1. Bi2AsS2 [C2/m]: r2SCAN, averaged at 300 K average effective mass of holes 0.31 m_0
2. TlReO4 [P213]: r²SCAN computed band gap E<sub>g</sub> 4.18 eV
3. BaCe(BO<sub>3</sub>)<sub>2</sub> [R-3]: r²SCAN E<sub>form</sub> -3.10 eV per atom
4. Zr<sub>3</sub>GeO<sub>7</sub> [R3m]: HSE06 computed E<sub>g</sub>^dir 4.14 eV